Calculated properties

## orthorhombic Al$_8$Co$_3$Ni$_5$ (Pmmm, No. 47), at the lattice parameters of Ru$_5$Co$_3$Al$_8$
GGA-PBEsol results
density of states within about 0.4 eV of the Fermi energy: 0.528 states/eV per atom
spin polarization ratio near the Fermi energy: -0.06 %
highest spin moment of any atom: 0.624 μ_B